First-principles data

layered hexagonal GaN doped with 16.7 cat% Er, held flat, cell and ions relaxed to zero stress, single Ga40Er8N48 SQS cell; HSE06 on r2SCAN+rVV10 geometries (remark: this method missed its lab check; 4f levels left out); computed band gap (counting any defect levels): 2.4 eV
wurtzite Al0.67Sc0.33N with 6.25% Be on the cation sublattice compensated by V_N on 2.08% of N sites, cell and ions relaxed to zero stress, single Al29Sc16Be3N47 SQS cell; DFT-LDA (remark: the same calculation in HSE06 missed its lab check); computed band gap (counting any defect levels): 2.0 eV
(100) 180° domain wall in orthorhombic Pca21 ZrO2, tetragonal mode keeps its sign, polar-layer registry maintained, lattice strain of 0% in a and -3% in b, normal to the polar direction; r2SCAN+rVV10 (remark: not checked against measurements); computed band gap (of a single domain, on the supercell's k-mesh): 4.3 eV; computed band gap (with the walls, on the supercell's k-mesh): 4.3 eV; valence band edge relative to a single domain's: 0.04 eV; conduction band edge relative to a single domain's: 0.03 eV
polar orthorhombic ZrO2 (space group 29) with cation-site Y at 6.25% and compensating O vacancies on 1.56% of the O sublattice, cell and ions relaxed to zero stress, single Zr30Y2O63 SQS cell; DFT-LDA (remark: not checked against measurements); computed band gap (counting any defect levels): 3.3 eV